Relaxed structures from a DFT study of a free-standing 1.94 nm diameter [110] nanowire of CoSi2 (Fm-3m); 89 atoms per repeat

They can include metastable forms, forms that only their symmetry keeps from distorting, and reference structures, such as a clean host or a free molecule. Many lattices were held, and may come from another functional.

A wire (30 Co and 59 Si atoms), relaxed in PBEsol:
89
Lattice="3.757 0 0 0 30.1 0 0 -15.05 26.0674" pbc="T F F"
Si 0 8.171 4.41
Si 1.878 11.395 4.422
Si 1.878 4.897 4.54
Co 0 5.98 5.072
Co 1.878 9.259 5.071
Co 0 12.519 5.084
Co 1.878 2.77 5.225
Si 1.878 7.108 5.827
Si 0 10.358 5.83
Si 0 3.812 5.874
Si 1.878 13.509 5.94
Si 1.878 2.764 7.436
Si 0 6.009 7.359
Si 1.878 9.277 7.357
Si 0 12.525 7.375
Co 1.878 7.091 8.117
Co 0 10.352 8.132
Co 1.878 0.665 8.184
Co 0 3.868 8.174
Co 1.878 13.609 8.163
Si 0 1.669 8.893
Si 1.878 4.948 8.908
Si 0 8.192 8.885
Si 1.878 11.444 8.894
Si 0 14.6 8.955
Si 1.878 0.66 10.411
Si 0 3.868 10.448
Si 1.878 7.112 10.425
Si 0 10.356 10.427
Si 1.878 13.6 10.455
Co 1.878 -1.423 11.154
Co 0 1.725 11.206
Co 1.878 4.938 11.205
Co 0 8.179 11.188
Co 1.878 11.425 11.201
Co 0 14.701 11.218
Si 0 -0.462 11.92
Si 1.878 9.255 11.946
Si 0 12.526 11.949
Si 1.878 2.776 11.979
Si 0 6.022 11.971
Si 1.878 15.693 12.026
Si 1.878 -1.359 13.388
Si 0 1.67 13.496
Si 1.878 4.928 13.514
Si 0 8.172 13.491
Si 1.878 11.406 13.494
Si 0 14.673 13.495
Co 0 -0.496 14.232
Co 1.878 9.235 14.243
Co 1.878 2.745 14.263
Co 0 6.004 14.266
Co 0 12.508 14.252
Co 1.878 15.787 14.307
Si 1.878 0.592 15.043
Si 0 3.836 15.045
Si 1.878 7.076 15.027
Si 0 10.329 15.016
Si 1.878 13.596 15
Si 0 16.695 15.016
Si 0 -0.39 16.518
Si 1.878 9.252 16.539
Si 0 12.487 16.542
Si 1.878 2.757 16.578
Si 0 6.012 16.571
Si 1.878 15.673 16.562
Co 1.878 0.596 17.322
Co 0 3.846 17.332
Co 1.878 7.097 17.321
Co 0 10.335 17.326
Co 1.878 13.533 17.282
Si 0 1.677 18.105
Si 1.878 4.928 18.109
Si 0 8.169 18.11
Si 1.878 11.402 18.102
Si 0 14.666 18.083
Si 1.878 13.568 19.54
Si 1.878 0.696 19.553
Si 0 3.856 19.634
Si 1.878 7.118 19.62
Si 0 10.343 19.619
Co 0 1.694 20.392
Co 1.878 4.961 20.393
Co 0 8.205 20.404
Co 1.878 11.48 20.399
Si 1.878 2.831 21.04
Si 0 12.451 21.019
Si 0 6.038 21.063
Si 1.878 9.297 21.07

A wire (30 Co and 59 Si atoms), relaxed in r2SCAN:
89
Lattice="3.757 0 0 0 30.1 0 0 -15.05 26.0674" pbc="T F F"
Si 0 8.168 4.412
Si 1.878 11.39 4.427
Si 1.878 4.898 4.542
Co 0 5.974 5.075
Co 1.878 9.254 5.066
Co 0 12.517 5.087
Co 1.878 2.767 5.21
Si 1.878 7.102 5.824
Si 0 10.353 5.827
Si 0 3.81 5.883
Si 1.878 13.503 5.946
Si 1.878 2.762 7.43
Si 0 6.009 7.364
Si 1.878 9.274 7.352
Si 0 12.525 7.377
Co 1.878 7.088 8.113
Co 0 10.347 8.128
Co 1.878 0.658 8.183
Co 0 3.867 8.177
Co 1.878 13.605 8.166
Si 0 1.666 8.891
Si 1.878 4.943 8.911
Si 0 8.186 8.887
Si 1.878 11.438 8.895
Si 0 14.586 8.956
Si 1.878 0.661 10.414
Si 1.878 7.115 10.424
Si 0 10.362 10.426
Si 0 3.876 10.453
Si 1.878 13.603 10.458
Co 1.878 -1.432 11.147
Co 0 1.729 11.206
Co 1.878 4.942 11.208
Co 0 8.182 11.191
Co 1.878 11.428 11.201
Co 0 14.696 11.223
Si 0 -0.456 11.913
Si 1.878 2.779 11.976
Si 0 6.024 11.973
Si 1.878 9.257 11.953
Si 0 12.523 11.956
Si 1.878 15.681 12.032
Si 1.878 -1.357 13.381
Si 0 1.674 13.496
Si 1.878 4.928 13.518
Si 0 8.178 13.495
Si 1.878 11.417 13.497
Si 0 14.68 13.5
Co 0 -0.497 14.222
Co 1.878 2.739 14.264
Co 0 6.007 14.268
Co 1.878 9.246 14.251
Co 0 12.517 14.259
Co 1.878 15.791 14.316
Si 1.878 0.584 15.037
Si 0 3.837 15.039
Si 1.878 7.083 15.028
Si 0 10.337 15.022
Si 1.878 13.593 15.004
Si 0 16.704 15.004
Si 0 -0.391 16.512
Si 1.878 9.259 16.55
Si 0 12.494 16.547
Si 1.878 2.751 16.578
Si 0 6.012 16.577
Si 1.878 15.665 16.557
Co 1.878 0.588 17.319
Co 0 3.841 17.329
Co 1.878 7.098 17.324
Co 0 10.344 17.332
Co 1.878 13.54 17.288
Si 0 1.673 18.1
Si 1.878 4.928 18.103
Si 0 8.174 18.104
Si 1.878 11.405 18.1
Si 0 14.668 18.085
Si 1.879 0.698 19.545
Si 1.878 13.561 19.534
Si 0 3.858 19.633
Si 1.878 7.122 19.623
Si 0 10.351 19.626
Co 0 1.695 20.386
Co 1.878 4.961 20.39
Co 0 8.209 20.396
Co 1.878 11.49 20.4
Si 1.879 2.833 21.031
Si 0 12.445 21.033
Si 0 6.034 21.051
Si 1.878 9.3 21.057

A wire (30 Co and 59 Si atoms, net moment 0.7 μB), relaxed in r2SCAN:
89
Lattice="3.757 0 0 0 30.1 0 0 -15.05 26.0674" pbc="T F F"
Si 0 8.168 4.412
Si 1.878 11.39 4.427
Si 1.878 4.897 4.542
Co 0 5.974 5.076
Co 1.878 9.254 5.065
Co 0 12.516 5.087
Co 1.878 2.766 5.21
Si 1.878 7.102 5.824
Si 0 10.353 5.827
Si 0 3.81 5.882
Si 1.878 13.502 5.946
Si 1.878 2.762 7.431
Si 0 6.009 7.364
Si 1.878 9.274 7.352
Si 0 12.525 7.377
Co 1.878 7.088 8.113
Co 0 10.346 8.128
Co 1.878 0.657 8.182
Co 0 3.867 8.177
Co 1.878 13.604 8.166
Si 0 1.666 8.892
Si 1.878 4.943 8.911
Si 0 8.186 8.888
Si 1.878 11.438 8.896
Si 0 14.586 8.956
Si 1.878 0.662 10.414
Si 1.878 7.114 10.424
Si 0 10.361 10.427
Si 0 3.876 10.453
Si 1.878 13.603 10.459
Co 1.878 -1.432 11.146
Co 0 1.729 11.206
Co 1.878 4.942 11.208
Co 0 8.183 11.191
Co 1.878 11.428 11.202
Co 0 14.696 11.224
Si 0 -0.456 11.914
Si 1.878 2.779 11.976
Si 0 6.024 11.972
Si 1.878 9.257 11.952
Si 0 12.522 11.955
Si 1.878 15.682 12.032
Si 1.878 -1.358 13.381
Si 0 1.674 13.496
Si 1.878 4.928 13.518
Si 0 8.178 13.495
Si 1.878 11.417 13.497
Si 0 14.681 13.499
Co 0 -0.496 14.221
Co 1.878 2.739 14.264
Co 0 6.008 14.268
Co 1.878 9.247 14.252
Co 0 12.517 14.259
Co 1.878 15.791 14.316
Si 1.878 0.585 15.037
Si 0 3.837 15.039
Si 1.878 7.083 15.028
Si 0 10.337 15.022
Si 1.878 13.594 15.004
Si 0 16.705 15.004
Si 0 -0.391 16.512
Si 1.878 9.259 16.55
Si 0 12.494 16.547
Si 1.878 2.751 16.577
Si 0 6.013 16.577
Si 1.878 15.665 16.558
Co 1.878 0.587 17.319
Co 0 3.841 17.329
Co 1.878 7.098 17.324
Co 0 10.345 17.332
Co 1.878 13.54 17.288
Si 0 1.673 18.1
Si 1.878 4.928 18.103
Si 0 8.174 18.104
Si 1.878 11.405 18.1
Si 0 14.668 18.085
Si 1.879 0.697 19.545
Si 1.878 13.562 19.535
Si 0 3.858 19.633
Si 1.878 7.122 19.623
Si 0 10.351 19.626
Co 0 1.694 20.386
Co 1.878 4.961 20.389
Co 0 8.21 20.396
Co 1.878 11.491 20.401
Si 1.879 2.833 21.031
Si 0 12.444 21.033
Si 0 6.034 21.05
Si 1.878 9.3 21.057
